formula & space group & method & unscreened plasma energy of free electrons [eV] & least unscreened plasma energy over polarisations [eV] & lowest plasmon [eV] & sunlight absorbed by an opaque piece [%] & daylight through a 10 nm film [%] & width of hyperbolic range [eV] \\
\hline
GaLa$_2$Si$_2$ & Immm, #71 & r2SCAN & 3.66 & 3.01 & 13.18 & 45 & 22 & 0.00 \\